Simulation summary

DFT-PBEsol gives K8Na3LiP4 (Imm2) a mean interatomic distance between lithium and its 3 nearest neighbouring atoms of 2.879 Å.